First-principles data

With r²SCAN, for the best-conducting or the mean polarisation, we obtain for Zn3Sr2Ge (Pmm2) (wavelength: 633, thickness: 10) (remark: above a zero of ε1 at 0.97 eV that is too damped to count) a lowest plasmon energy ħω_p (highest-conductivity or averaged polarization) of 2.76 eV.